First-principles data

| Compound | Space group | System | Functional | Remark | Result | measured |
|---|---|---|---|---|---|---|
| HZO (HfZrO4) | Pmmn | +1.6% axial strain in the [100] direction | PBEsol | - | d_max from Zr to its first coordination shell 2.088 angstrom; mean transverse strain ε_trans -0.521 % | - |
| B2 TiPt | - | - | PBE | - | formation energy -0.79 eV per atom | - |
| Cu | Fm-3m | +1% uniaxial strain along [111] | PBEsol | - | density of states at the Fermi energy 0.301 states/eV per atom; avg. Fermi velocity vF 10.87 10⁵ m/s; strain energy 0.869 meV per atom; axial stress under uniaxial loading (tensile positive) 2.366 GPa | - |
| Mg6SSe5 | Cm | - | PBE | - | crystallographic density Dx 3.025 g cm⁻³; mean nearest-neighbour (NN) spacing 2.550 angstrom; cell length a 15.44 angstrom; b-axis lattice constant 4.220 angstrom; lattice parameter c 9.980 angstrom; β (conventional cell) 104.7 degrees | - |
| K3PdNiO4 | Cmcm | - | PBE+U | - | formation energy -1.34 eV per atom | - |
| TaTi3Si3Ge | Pm | +2.4% shear strain between [100] and [010] | optB88-vdW | - | mean density of states in a window of roughly ±0.2 eV centred on EF 0.612 states/eV per atom; strain energy 1.576 meV per atom; shear stress σs 1.050 GPa | - |
| In2Ga3AsN4 | P1 | +2.4% uniaxial deformation along [001], cell otherwise fixed | HSE06@PBE | - | calculated minimum vertical band gap 1.013 eV | - |
| zirconium(IV) sulfide (ZrS2) | - | 2D form, biaxial in-plane strain ε = +0.75% | r²SCAN | - | conduction band minimum below the vacuum level 5.19 eV | - |
| L12-ordered AgAu3 | - | - | WC | - | avg. Fermi velocity vF 10.52 10⁵ m/s | - |
| tin(II) selenide (SnSe) | - | 2D form | PET-OMat-S (machine-learned potential) | without LO-TO splitting | highest Γ-point phonon frequency 194 1/cm | - |
| Ga2AlAs3 | I-4m2 | - | PBE | - | C33 100.6 GPa; C44 50.90 GPa; νH 0.235; empirically estimated Vickers hardness 6.096 GPa; polycrystalline longitudinal elastic wave velocity vl 5.054 km s⁻¹; S-wave velocity of the polycrystalline material 2.973 km s⁻¹ | - |
| β-sodium bisulphate | - | - | MACE-MPA-0 (machine-learned potential) | - | formation energy -1.68 eV per atom | NaHSO4 (P-1): formation enthalpy -1125.5 kJ/mol (298 K) |
| magnesium sulphide (MgS) | F-43m | - | PBE0@PBE | - | calculated band-gap energy 5.35 eV | - |
| PdNiGeSi | Pm | - | MS2 | doubtful: it includes the strain energy of another functional's geometry | formation energy -0.42 eV per atom | - |
| HfTa2NbC4 | Cmmm | +3% uniaxial deformation along [100], cell otherwise fixed | PET-OMat-S (machine-learned potential) | - | strain energy 15.92 meV per atom; axial stress under uniaxial loading (tensile positive) 14.26 GPa | - |
| platinum silicide (PtSi) | P6_3/mmc | pressurized to 12 GPa | PBEsol | - | mean density of states in a window of roughly ±0.2 eV centred on EF 0.326 states/eV per atom; avg. Fermi velocity vF 9.327 10⁵ m/s; ΔH relative to Pnma 162.5 meV per atom | - |